First-principles data

HfO$_2$($\bar{1}$11) (monoclinic, clean surface), intact adsorbed Zr(NMe2)4, coverage = 0.76/nm2 by r2SCAN on r2SCAN+rVV10 geometries -> vacuum-level shift upon adsorption (vs. the adsorbate-free surface) -0.64 eV
(110) facet of ZnF$_2$, reaction Zn(NMe3)* + NMe3(g) → Zn(NMe3)2* at a top Zn atom (originally bonded to 5 F), surface area of 1.65 nm² per cell by rev-vdW-DF2//r2SCAN+rVV10 (remark: not checked against measurements; a state may be metastable) -> energy of reaction for ligand uptake 0.19 eV
diamond cubic Si in Fd-3m, Be on Si's site, charge -1, spin 1/2, about Cs symmetry, nucleus: Si with 1 Be at 2.21 Å and 3 Si at 2.35 to 2.38 Å, 3.64 Å from the atom with the most spin, mean of 2 alike by PBEsol on HSE06 geometries (remark: probably depends on the cell's size) -> Voronoi spin population of the atom 0.023 electrons
amorphous 3:1:1 indium-gallium-zinc oxide, O atom (bonded to 3 In; to 3 In and 1 Ga without the defect; 2.77 Å from the defect) at an O vacancy holding one H (charge +1; as H on metal; the missing O was bonded to 4 In; nearest metals In at 2.1 Å, In at 2.2 Å, In at 2.6 Å, In at 2.6 Å and In at 3.7 Å) by r2SCAN (remark: not checked against measurements; a learned potential made the glass; without the cell's charged background, about 0.2 eV higher per unit of positive charge; with the core hole its sign may differ) -> initial-state O 1s core-level binding energy shift relative to the O average in the defect-free film 0.17 eV, initial-state O 1s core-level shift (CLS) from the same atom's binding energy in the pristine structure 0.02 eV
polar orthorhombic (Pca21) Hf0.5Zr0.5O2 with Gd on 6.25% of the cation sites, Si on 3.12% of the cation sites and compensating vacancies on 1.56% of the O sites, stress-free, one quasi-random Zr15Hf14Gd2SiO63 cell, single domain, axis 1 the long one and 3 along the polarization as counted from fluorite by r2SCAN+rVV10 -> clamped-ion piezoelectric stress constant e33 0.58 C/m², e33 (internal-strain contribution) -1.34 C/m², clamped-ion elastic modulus C33 436 GPa
reaction Ir(cod)(Cp)* → Ir(cod)* + (Cp)* on Ir(111) precovered with 5.6 NH per nm², 1.61 nm² cell, cod: 1,5-cyclooctadiene by optB88-vdW//rev-vdW-DF2 (remark: the same calculation in rev-vdW-DF2 missed its lab check on clean surfaces' barriers; the layer has a lower arrangement that the search missed; the search may have missed a lower arrangement of the layer; the saddle is mainly another motion than the bond's breaking; it binds differently on the clean surface; the clean surface's value is doubtful) -> transition-state energy relative to that on the clean surface, both referenced to the gas phase 0.76 eV
the reaction Si3H8* + Cl* → SiH3SiH2SiH2* + HCl* on Si-terminated NbSi2(10-12) precovered with 9.1 Cl per nm², 1.53 nm² cell by optB88-vdW//rev-vdW-DF2 (remark: the same calculation in rev-vdW-DF2 missed its lab check on clean surfaces' barriers; the layer has a lower arrangement that the search missed; the barrier may be too high, as the path starts above the reactants' lowest state; the surface itself rearranges; the search may have missed a lower arrangement of the layer; may include a further rebuilding of the surface; it binds differently on the clean surface) -> transition-state energy relative to that on the clean surface, both referenced to the gas phase 1.56 eV
aqueous cleavage of the Ga-O bond of Ga(OH)2(H2O)-OSn(OH)3 (a cluster model of an oxide of In, Ga, Zn or Sn, such as IGZO or ITO) by H2O2 (keeping its O-O bond), 3 additional explicit water molecules, 1 M etchant, pathway in which the metal first binds the incoming group by PBE0-D3(BJ)/SMD//B3LYP-D4 (remark: this method missed its lab check; the change with temperature is unreliable; the metal has fewer neighbors than in many solids, so may react far more easily than its film; the metal may hold too few waters; ωB97M-V's barriers on metals are below measured ones; forms with a further bridge, which can be much lower, were left out) -> per-bond log10 TST rate (rate in s⁻¹) for 1 M etchant at T = 80 °C 6.4
titanium (Ti) in P6$_3$/mmc, suspended 1.02 nm diameter [10$\bar{1}$0]-oriented nanowire, 24 atoms per unit cell by RPBE on rescaled r2SCAN geometries (remark: this method missed its lab check on elements' work functions) -> work function Φ 3.31 eV
tantalum mononitride (TaN) in P$\bar{6}$m2, vacancy-mediated Pt diffusion, substituting for N, as a complex with a vacant N site by RPBE on r2SCAN geometries (remark: not checked against measurements; the host rearranges differently round the pair and the lone vacancy) -> binding energy of the solute–vacancy pair (positive values mean binding) 1.08 eV
reaction Mo((CH3)3CN)2(N(CH3)2)2* → Mo((CH3)3CN)2(CH3NCH2)(N(CH3)2)* + H* on Mo(321) precovered with 1.8 (CH3)3CN per nm², in-plane cell area 1.67 nm² by harmonic transition-state theory on optB88-vdW//rev-vdW-DF2 (remark: the same calculation in rev-vdW-DF2 missed its lab check on clean surfaces' barriers; it may split as it lands; may be too fast, as any rise to the separated fragments isn't counted) -> log10 k$_f$(200 °C) in s⁻¹ 6.3, log10 k$_f$(300 °C) in s⁻¹ 7.3, log10 k$_f$(400 °C) in s⁻¹ 8.0
bare (0001)-oriented rhenium surface, ordered monolayer of the phosphonic acid C8H19O3P (R-PO(OH)2 → RPO3H* + ½ H2, R = octyl) by optB88-vdW on rev-vdW-DF2 geometries (remark: this kind of calculation missed its lab check) -> most stable coverage by energy per molecule (among 3.81, 4.36 and 5.08) 5.08 molecules/nm²